r2SCAN+U predicts that NaV₄O₈ [P1̄] (element: Na) has an average voltage for complete sodium deintercalation of 2.86 V.
r2SCAN+rVV10 gives cotunnite HfO₂ a net magnetization of 0.00 μB/atom.
r2SCAN gives Ag₂Zn₃O₄ [P1] a mass density of 6.62 g/cm3, a ΔE vs. competing phases of 22 meV/atom, a cohesive energy of the solid of 3.51 eV/atom and a D(EF) of 0.01 per eV per atom.
r2SCAN+rVV10 predicts that HgMn₄Te₄ [I4/mmm] has a volume per atom of 29.0 Å^3/atom.
r2SCAN gives In5C3 [P21/c] a volume per atom of 20.7 Å^3/atom.
r2SCAN predicts that the (331) surface of Ru2P [Fm-3m] has a specific surface energy of 1.90 J/m^2.
r2SCAN predicts that Cr₃BO₆ [Pnma] has a mass density of 4.77 g/cm3, a ΔE vs. competing phases of 20 meV/atom and a cohesive energy of the solid of 5.83 eV/atom.
r2SCAN, harmonic predicts that Fe₄Be₂₁B₃ [R3̄m] has a r2SCAN frequency of the lowest optical mode at Γ (negative values denote imaginary frequencies) of 61 cm-1, a highest zone-centre mode frequency from r²SCAN, neglecting LO–TO splitting of 992 cm-1, a minimum r2SCAN phonon frequency at cell-doubling zone-boundary points (negative if imaginary) of 31 cm-1, a frequency of the most unstable phonon mode from r2SCAN (negative, or 0 if all modes are stable) of 0 cm-1, a maximum phonon energy ħω_max (r²SCAN) of 992 cm-1 and an avg. phonon freq. (DFT, r2SCAN) of 493 cm-1.